Computed values

According to PET-OMat-S (machine-learned potential), orthorhombic CrTi2CN2 (Fmm2) has an isotropic shear modulus μ (Hill approximation) of 145.5 GPa, a Hill Young's modulus EH of 363.0 GPa, a Poisson's ratio from the Hill-averaged bulk and shear moduli of 0.247, a longitudinal wave velocity of the polycrystalline aggregate of 8.925 km/s, an aggregate shear-wave velocity VS of 5.172 km/s and an elastic Debye temperature θD of 805.5 K.
At the MACE-MPA-0 (machine-learned potential) level, monoclinic AlScLu2O6 (C2/m) shows an isotropic shear modulus μ (Hill approximation) of 38.36 GPa, a Hill Young's modulus EH of 107.0 GPa, a Poisson's ratio from the Hill-averaged bulk and shear moduli of 0.395, a longitudinal wave velocity of the polycrystalline aggregate of 5.389 km/s, an aggregate shear-wave velocity VS of 2.244 km/s and an elastic Debye temperature θD of 336.9 K.
At the MACE-MPA-0 (machine-learned potential) level, Sr2Mg2SiGe (Pmc21) shows a cell volume per atom of 26 Å³/atom.
At the rev-vdW-DF2 level, tetragonal Mg2Ge5ZnO8 (P4mm) (at 1.5 GPa) shows a threshold energy for strong absorption (10 per micrometer) of 2.691 eV, a reflectivity R(λ = 589 nm) of 23.51 %, an index of refraction at 589 nm of 2.859, a 589 nm extinction coefficient of 0.240, an index of refraction at 193 nm of 1.920 and a 193 nm extinction coefficient of 1.472.
According to PET-OMat-S (machine-learned potential), Mg6Cd2Zn4Te3Se9 (Pm) has a bulk modulus K of 43 GPa.
At the mBEEF level, monoclinic AgGe2Te3 (C2/c) (remark: doubtful: it includes the strain energy of another functional's geometry) shows a relative energy E_rel (reference: Immm ordering) of 5.691 meV/atom.
At the DFT (r2SCAN) level, tetragonal Be5Hg2S7 (I-4m2) (remark: doubtful) shows a direction-averaged optical dielectric constant of 6.257 and a zero-frequency electronic refractive index (directional average) of 2.502.
At the DFT (r2SCAN) level, monoclinic Fe2MnSiGe (Pm) shows a DOS near EF (about ±0.4 eV) of 0.592 states/eV per atom, a spin polarisation in the vicinity of the Fermi level of -30.36 %, a maximum atom-resolved spin moment of 3.406 Bohr magnetons and a relative energy E_rel (reference: P2/m ordering) of -0.424 meV/atom.
According to DFT (PBEsol), orthorhombic Ta2NaCsO6 (Amm2) (remark: doubtful) has an average nearest-neighbor distance of 2.102 angstrom.
At the r2SCAN+D3(BJ) level, monoclinic C18H10Cl2N2O4 (P21/c) shows a minimum optical phonon frequency ω_min at the Γ point (imaginary modes negative) of 29.21 cm^-1.
At the N12 level, Ti2TaW5 (P42/mmc) shows a cell volume per atom of 16 Å³/atom.
According to r2SCAN+D4, monoclinic C2As2F12N2Te4 (P21/c) (at 2 GPa) (remark: doubtful) has a hole effective mass (harmonic mean over directions) of 2.751 m₀.
At the DFT (PBEsol) level, CuGa2SbS2 (I-4m2) shows a cell volume per atom of 22 Å³/atom.
At the DFT (r2SCAN) level, orthorhombic GaIn2As3 (Immm) shows a DOS near EF (about ±0.2 eV) of 0.544 states/eV per atom.
According to DFT (LDA), cubic AlLaF6 (Fm-3m) has a computed band gap Eg of 6.5 eV.
At the PET-OMat-S (machine-learned potential) level, orthorhombic Ba2Pd3SiZn4 (C222) shows an E_f of -0.4 eV atom⁻¹.
At the hybrid DFT (HSE06) level, tetragonal Co2Nb2SiGe (P-4m2) shows a cell volume per atom of 15 Å³/atom.
According to MACE-MPA-0 (machine-learned potential), tetragonal Ti2LaB2 (I4/mmm) (remark: without LO-TO splitting) has a top zone-centre optical mode of 395 cm^-1.
At the DFT (PBEsol) level, rhombohedral ZrIn3La3Te8 (R-3m) shows a bulk modulus K of 26 GPa.
According to DFT (r2SCAN), rhombohedral Ni2FeRhO6 (R3) (R3 order with 50% unlike pairs) has a cell volume per atom of 10 Å³/atom.
According to r2SCAN+D3(BJ), monoclinic AgTeO3 (C2/m) has an average Te-site bond length (3 nearest neighbors) of 1.883 angstrom.
According to DFT (r2SCAN), tetragonal Au4Hf (I4/m) (on the lattice of TiAu4) has a DOS near EF (about ±0.2 eV) of 0.244 states/eV per atom.
At the DFT (r2SCAN) level, monoclinic WCuCa2O6 (C2/m) shows an E_f of -2.5 eV atom⁻¹.
At the PET-OMat-S (machine-learned potential) level, V5S6 (P-31c) shows a cell volume per atom of 15 Å³/atom.
At the PET-OMat-S (machine-learned potential) level, La2VNiO6 (R-3) (+1% biaxial strain in the (0001) plane, other dimensions held) (remark: not the ground state) shows a strain-induced change in total energy of 2.888 meV/atom and an average in-plane stress (tensile positive) of 3.715 GPa.
According to DFT (r2SCAN), tetragonal SnAuCu (I4/mmm) (+3.6% uniaxial strain along [100], other dimensions held) has a DOS near EF (about ±0.2 eV) of 0.297 states/eV per atom, a strain-induced change in total energy of 9.010 meV/atom and a uniaxial stress (tension positive) of 4.288 GPa.
At the DFT (r2SCAN) level, CoPdNi (Imm2) (+1.6% biaxial strain in the (001) plane) shows a total magnetic moment per atom of 1.0 μ_B/atom.
According to DFT (r2SCAN), hexagonal GaIn3Zn2Mg12 (P-6) (+3% biaxial strain in the (10-10) plane, other dimensions held) has an average nearest-neighbor distance of 2.907 angstrom, a minimum first-shell distance around In of 2.948 angstrom and a distance from In to its farthest first-shell neighbor of 3.472 angstrom.
At the WC level, rhombohedral InTiF6 (R-3) shows a DOS near EF (about ±0.2 eV) of 0.654 states/eV per atom, a spin polarisation in the vicinity of the Fermi level of 96.92 % and a maximum atom-resolved spin moment of 0.622 Bohr magnetons.
According to rigid-ion Morse (force field), rhombohedral MnGeO3 (R32) (remark: not the ground state) has an isotropic shear modulus μ (Hill approximation) of 86.29 GPa, a Hill Young's modulus EH of 222.9 GPa, an elastic stiffness coefficient c11 of 288.2 GPa, an elastic stiffness coefficient c12 of 128.7 GPa, an elastic stiffness coefficient c13 of 102.1 GPa and an elastic stiffness coefficient c33 of 363.3 GPa.
At the DFT (r2SCAN) level, tetragonal ZrHf5Sc2N8 (I4/mmm) (-1% biaxial strain in the (110) plane) shows a lattice parameter along the a axis of 6.369 angstrom, a c of 8.941 angstrom, a density ρ of 10.86 g/cm3, an average nearest-neighbor distance of 2.226 angstrom, a minimum first-shell distance around Sc of 2.235 angstrom and a distance from Sc to its farthest first-shell neighbor of 2.268 angstrom.
According to hybrid DFT (HSE06), monoclinic CoSb3Se3S5 (Cm) (remark: doubtful: it includes the strain energy of another functional's geometry) has an E_f of -0.1 eV atom⁻¹.